PET-OMat-S (machine-learned potential) gives SnRuGe (space group F4̄3m) (remark: without LO-TO splitting) a highest zone-center phonon frequency of 170 cm-1.
SevenNet-0 (machine-learned potential) predicts that LaAuO (space group P4/nmm) has a formation energy of -2.12 eV/atom.
PBEsol gives In₂Ga₃BP₆ (space group Pmm2) (at the lattice parameters of In₂Ga₃BAs₆) a calculated band gap of 0.36 eV.
HSE06 predicts that CaSc₂ZrO₆ (space group R3̄) has a volume of 14.1 Å³/atom.
PET-MAD-S 1.6 (machine-learned potential) gives In₃Al₂Sb₂As₃ (space group R3m) (uniaxial [11̄00] strain of -2%) (remark: without LO-TO splitting) a highest zone-center phonon frequency of 359 cm-1.
PBEsol predicts that spinel Sc₂MgSe₄ (space group Fd3̄m) has a formation energy of -1.57 eV/atom.
r²SCAN+D3(BJ) predicts that ThOHI (space group R-3m) has a calculated smallest direct gap of 3.444 eV.
GLLB-SC predicts that BaZnSi₂N₄ (space group I4̄) has a mean electron effective mass of 0.32 m_e.
PET-OMat-S (machine-learned potential) predicts that Sr₂BeSb₂ (space group Cmc2₁) has a volume of 32.4 Å³/atom.
HSE06 predicts that In₄NSbPAs (space group Cm) (uniaxial [010] strain of -0.75%) has a volume of 25.2 Å³/atom.
AM05 gives Ta₂Nb₃CN₄ (space group P3m1) (at the lattice parameters of Ta₂W₃CN₄) a calculated band gap of 0.00 eV.
r²SCAN gives LiBaZnF₆ (space group P312) a density of 4.113 g/cm³, a mean distance to the nearest neighbour of 2.022 Å, a lattice constant a of 5.214 Å, a lattice constant c of 5.549 Å and a mean distance from the Ba site to its 6 nearest neighbours of 2.603 Å.
PBEsol gives RbSrSb (space group P4/nmm) (remark: without LO-TO splitting) a highest zone-center phonon frequency of 138 cm-1.
PBEsol predicts that SrAl (space group Cmcm) has a phonon-limited resistivity at 300 K of 50.9 μΩ cm.
PBEsol gives LiNCO (space group R3̄) a volume of 13.1 Å³/atom.
SevenNet-l3i5 (machine-learned potential) predicts that cobalt metastannate (CoSnO₃) (space group R3̄) (remark: without LO-TO splitting) has a highest zone-center phonon frequency of 554 cm-1.
PBEsol predicts that CrPt₅ (space group P6̄2m) (remark: not the ground state) has a transverse speed of sound in a polycrystal of 1.911 km/s and an elastic Debye temperature of 262.2 K.
PBEsol gives Mg₅Ag (space group R32) (at the lattice parameters of Mg₅In) a calculated band gap of 0.00 eV.
PBEsol gives ZrTi2CuO (space group I4/mcm) a lowest optical phonon at the zone centre (negative if imaginary) of 60.03 cm⁻¹, a resistivity from phonons at 300 K (in the basal plane) of 77.83 μΩ cm, a resistivity from phonons at 300 K (along c) of 55.56 μΩ cm, an electron-phonon coupling constant λ of 0.458 and an electrons' mean free path at 300 K of 2.427 nm.
MACE-MPA-0 (machine-learned potential) gives CaGa₂As₂O₇ (space group R32) a lowest optical phonon at the zone centre (negative if imaginary) of -62.51 cm⁻¹.
HSE06 predicts that MgZn5CdS7 (space group Cm) has a density of 3.877 g/cm³, a mean distance to the nearest neighbour of 2.368 Å, a lattice constant a of 28.02 Å, a lattice constant b of 3.897 Å, a lattice constant c of 5.505 Å and a β of the conventional cell of 101.3 °.
r²SCAN predicts that Ba₃AlO (space group Pm3̄m) has a volume of 32.7 Å³/atom.
GFN1-xTB (tight binding) predicts that TiZr₂S₂Se₄ (space group C2/m) (+0.75% biaxial strain parallel to (010)) (remark: doubtful: it relaxed to a cell whose proportions differ from the given one's by over 8%; without LO-TO splitting) has a highest zone-center phonon frequency of 290 cm-1.
PBEsol predicts that VW3 (space group P4/mmm) has a formation energy of -0.08 eV/atom.